First-principles data

r²SCAN run on TmNiC₂ (100) (space group #38), NM calculation finished: specific surface energy = 1.97 J/m2